GW (G0W0@r2SCAN) predicts that Sr₂VN₃ (space group C2/c) has a quasiparticle weight at valence top of 0.74 and a quasiparticle weight at conduction bottom of 0.74.